[PBE0-D3(BJ)//ωB97X-D3(BJ)] gaseous Ru(NH3), name: ammineruthenium (remark: the triplet is spin-contaminated, so the true gap may differ much; a ground state's spin is unsure): triplet energy relative to the quintet (without ZPE) = 0.08 eV
[PBE0-D3(BJ)//ωB97X-D3(BJ)] gaseous MoCl2(NMe2)⁻, quintet, anion of: dichloro(dimethylamido)molybdenum: triplet energy relative to the quintet (without ZPE) = 0.46 eV
[B2GP-PLYP-D3(BJ)//ωB97X-D3(BJ)] gaseous Ru(OMe)2, name: dimethoxoruthenium: triplet energy relative to the quintet (without ZPE) = 0.43 eV
[r²SCAN-D4//ωB97X-D3(BJ)] gaseous NiOF⁺, quintet, cation of: fluorooxonickel (remark: the triplet is spin-contaminated, so the true gap may differ much; a ground state's spin is unsure): triplet energy relative to the quintet (without ZPE) = 0.38 eV